Computed values

AgCuAl (Imm2) was studied in r2SCAN, where its V/N equals 14.3 Å³/atom.
Within rev-vdW-DF2, NbMoS2Se2 (P-6m2) is found to have a V/N of 19.8 Å³/atom.
Within PBE, CoNi2Cu (P4mm) is found to have a V/N of 11.1 Å³/atom.
CdFeBr4 (C2/m) was studied in rVV10, where its V/N equals 27.5 Å³/atom.
Within MACE-MPA-0 (machine-learned potential), lanthanum lutetium oxide (P3m1) is found to have a V/N of 14.7 Å³/atom.
TiTaMo2 (Imm2) was studied in PBEsol, where its V/N equals 15.9 Å³/atom.
Within SevenNet-l3i5 (machine-learned potential), Co2HfSi2 (I4/mmm) is found to have a V/N of 13.4 Å³/atom.
Within vdW-DF, Ni2InSb (Pmn21) (remark: doubtful: it relaxed to a cell whose proportions differ from the given one's by over 8%) is found to have a V/N of 18.5 Å³/atom.